compound & space group & case & functional & remark & substitution energy [eV] \\
\hline
dicalcium aluminate & Ima2 & Ag_Ca, 1 out of 8 & hybrid DFT (HSE06) & doubtful: it includes the strain energy of another functional's geometry & 7.28 \\
BaSr3Zr4O12 & Pm & Nb substituting for Zr (site 1 of 2), 1 in 8 & DFT (PBEsol) & - & 2.68 \\
Ba2MgGa7 & P-4m2 & Ag_Mg, 1 out of 4 & r2SCAN+D3(BJ) & - & 0.34 \\
Y6As5S & C2/m & La_Y (site 2 of 2), 1 out of 18 & SevenNet-0 (machine-learned potential) & - & -0.02 \\
gallium(III) selenide & I41md & Bi_Se (3-fold site), 1 out of 24 & hybrid DFT (HSE06) & doubtful: it includes the strain energy of another functional's geometry & 2.40 \\
AgInSeTe & R3m & S_Te, 1 out of 7 & DFT (PBEsol) & - & -0.51 \\
CdGa5Al5O16 & Cm & Sn_Ga (site 3 of 4), 1 out of 5 & DFT (r2SCAN) & - & 3.16 \\
Nb4SiC2P & P-6m2 & Ge substituting for Si, 1 in 4 & PET-OMAD-S (machine-learned potential) & - & 0.03 \\
SbSeCl & - & S substituting for Cl in a sheet, 1 in 12 & r2SCAN+D3(BJ) & - & 1.58 \\
KBe2BO3F2 & R32, No. 155 & Rb replacing K, substitution level 1/4 & rSCAN & doubtful: it includes the strain energy of another functional's geometry & 0.01 \\
La6IrTe2 & P31m & P_Te, 1 out of 6 & hybrid DFT (HSE06) & - & 0.67 \\
Sc6Ga2N & Fm-3m & Cd substituting for Ga, 1 in 8 & DFT (PBEsol) & - & 0.64 \\